Simulation summary

With HSE, we obtain for the Ga-Sc pair (GaSi–ScSi) in 4H-silicon carbide (in its lowest form at each charge) (remark: not checked against measurements) a relaxation volume (charge state -1, electron reservoir at the VBM) of 13.5 Å3, a relaxation volume of the defect with charge -1, electron chemical potential at the CBM of 13.2 Å3, a strain derivative of the defect formation energy, dE_f/dε, for biaxial tension in the (001) plane, q = -1, E$_F$ at the VBM of -396 meV/%, a strain derivative of the defect formation energy for uniaxial stress along [100] (tensile strain positive), charge state -1, E$_F$ at the VBM, minimum over defect orientations of -163 meV/% and a formation energy change per unit tensile strain under [100] uniaxial stress, highest value over orientations, q = -1, E$_F$ at the valence band maximum of -153 meV/%.
With HSE, we obtain for the Ga-Cr pair ($\mathrm{Ga_{Si}}$–$\mathrm{Cr_{i}}$) in diamond cubic silicon in Fd-3m (in its lowest form at each charge) an Ω$_{rel}$ at q = 0 of 11.3 Å3, a rate of change of formation energy with (001) in-plane biaxial tensile strain at charge 0 of -87 meV/%, a strain derivative of the defect formation energy for uniaxial stress along [110] (tensile strain positive), charge state 0, minimum over defect orientations of -44 meV/% and a dE_f/dε for uniaxial stress ∥ [110] (ε > 0 in tension, q = 0, max. over orientations) of -38 meV/%.
With DD-r2SCAN, we obtain for the Be-Li pair (BeAl–LiAl) in w-aluminum nitride (in its lowest form at each charge) (remark: the pair may not be bound; not checked against measurements) a relaxation volume (charge state -2, electron reservoir at the VBM) of 0.4 Å3, a relaxation volume of the defect with charge -2, electron chemical potential at the CBM of -13.6 Å3, a strain derivative of the defect formation energy, dE_f/dε, for biaxial tension in the (001) plane, q = -2, E$_F$ at the VBM of -232 meV/%, a strain derivative of the defect formation energy for uniaxial stress along [100] (tensile strain positive), charge state -2, E$_F$ at the VBM, minimum over defect orientations of -89 meV/% and a formation energy change per unit tensile strain under [100] uniaxial stress, highest value over orientations, q = -2, E$_F$ at the valence band maximum of -75 meV/%.
Calculations on Si in an interstitial position ($\mathrm{Si_{i}}$) in fluorite calcium fluoride (in the lowest form on its migration path) with r²SCAN (remark: a rival form or path lies close; not checked against measurements) yield an Ω$_{rel}$ at q = 0 of 32.6 Å3.